First-principles data

Pd3V2S8 (space group P-3m1) by mBEEF → hole mass (harmonic mean over directions) 1.373 m_e
ZrTeS4 (space group C2/m), sheet, 3 layers by r2SCAN+D3(BJ) → hole mass (harmonic mean over directions) 0.244 m_e
HfSSe (space group C2/m) by r2SCAN+D3(BJ) → hole mass (harmonic mean over directions) 0.302 m_e
InTe (space group R-3m), sheet, 2 layers by r2SCAN+D3(BJ) → hole mass (harmonic mean over directions) 2.022 m_e
AsP5 (space group Cm), free-standing 2D crystal, 2L by r2SCAN+D3(BJ) → hole mass (harmonic mean over directions) 0.309 m_e
CaLi4AsP (space group P2/m) by LMBJ → hole mass (harmonic mean over directions) 0.464 m_e
InAlGa4PAs5 (space group Cm) by GGA-PBEsol → hole mass (harmonic mean over directions) 0.104 m_e, energy of mixing from InAl5PAs5 and InGa5PAs5 in the Cm structure 0.092 meV/atom
InGeTe3 (space group P-31m) by r²SCAN (remark: doubtful) → hole mass (harmonic mean over directions) 0.295 m_e
Cs2KIrH6 (space group Fm-3m) by GGA-PBEsol (remark: doubtful) → hole mass (harmonic mean over directions) 7.512 m_e
ordered Ba0.5Ca0.5MgPH (space group Imma) by r²SCAN → hole mass (harmonic mean over directions) 1.024 m_e, energy of mixing from BaMgPH and CaMgPH in the P4/nmm structure 12.81 meV/atom
Sr4SnPbS6 (space group C2) by WC → hole mass (harmonic mean over directions) 1.105 m_e
barium aluminum sulfide (BaAl2S4) (space group Cccm) by vdW-DF2 → hole mass (harmonic mean over directions) 0.864 m_e
Cs2TeCl4Br2 (space group I4/mmm) by OFR2 → hole mass (harmonic mean over directions) 1.837 m_e
PbCdBr2I2 (space group C2/m), free-standing 2D crystal, 2L by N12 (remark: doubtful) → hole mass (harmonic mean over directions) 0.769 m_e
wurtzite aluminium nitride by TPSS → hole mass (harmonic mean over directions) 0.670 m_e, median energy of the optical transitions 8.750 eV
In2Al2PSb3 (space group Cmm2) by r²SCAN → hole mass (harmonic mean over directions) 0.146 m_e, shear modulus (Hill average) 29.60 GPa, Young's modulus (Hill average) 75.33 GPa, Poisson's ratio (Hill average) 0.273, Vickers hardness (empirical estimate) 4.469 GPa, longitudinal speed of sound in a polycrystal 4.460 km/s
ordered In0.5Ga0.5Se (space group C2/m) by rev-vdW-DF2 → hole mass (harmonic mean over directions) 0.128 m_e
AuGaBrI3 (space group P1) by rev-vdW-DF2 (remark: doubtful) → hole mass (harmonic mean over directions) 0.714 m_e
CuNbO3 (space group R-3) by AM05 (remark: doubtful) → hole mass (harmonic mean over directions) 4.472 m_e
FeSeS (space group P213) by DFT-LDA (remark: doubtful) → hole mass (harmonic mean over directions) 2.000 m_e
Cs2AgCoI2Cl4 (space group C2/m) by GGA-PBEsol (remark: doubtful) → hole mass (harmonic mean over directions) 4.657 m_e
CsRbHg3Sn2S8 (space group P1) by HISS+SOC → hole mass (harmonic mean over directions) 1.390 m_e, energy of mixing from Cs2Hg3Sn2S8 and Rb2Hg3Sn2S8 in the P-1 structure 0.513 meV/atom
Ag3Hg2In3Te2Se6 (space group P1) by HISS → hole mass (harmonic mean over directions) 0.223 m_e, energy of mixing from Ag3Hg2In3Te8 and Ag3Hg2In3Se8 in the P-4 structure 9.606 meV/atom
InGa2P2Sb (space group Cm) by r2SCAN+D4+SOC → hole mass (harmonic mean over directions) 0.131 m_e
HgZn2S3 (space group R3m) by DFT-LDA → hole mass (harmonic mean over directions) 0.247 m_e
BaSrPbS4 (space group P21/m) by mBJ → hole mass (harmonic mean over directions) 0.790 m_e
ordered Ba1.5Ca0.5ZnNSb (space group Pm) by r²SCAN → hole mass (harmonic mean over directions) 0.240 m_e, energy of mixing from Ca2ZnNSb and Ba2ZnNSb in the P21/m structure 17.57 meV/atom
Mg2TiGeN4 (space group Pmn21) by GGA-PBEsol → hole mass (harmonic mean over directions) 1.453 m_e
BiTe2 (space group C2/m), free-standing 2D crystal, 3L by r2SCAN+rVV10 → hole mass (harmonic mean over directions) 0.149 m_e
FrK2H3 (space group P-3m1) by GGA-PBEsol → hole mass (harmonic mean over directions) 0.699 m_e, shear modulus (Hill average) 9.49 GPa, Young's modulus (Hill average) 22.84 GPa, elastic constant C11 24.44 GPa, elastic constant C12 6.79 GPa
Pb5CdS6 (space group C2/m) by EV93 → hole mass (harmonic mean over directions) 0.516 m_e
Ga2AlAsP2 (space group C2221) by GGA-PBEsol → hole mass (harmonic mean over directions) 0.215 m_e, shear modulus (Hill average) 47.39 GPa, Young's modulus (Hill average) 118.8 GPa, highest zone-centre vibration of the computed cell 431.7 cm⁻¹, energy of mixing from Ga2AlP3 and Ga2AlAs3 in the I-4m2 structure 7.239 meV/atom, Poisson's ratio (Hill average) 0.253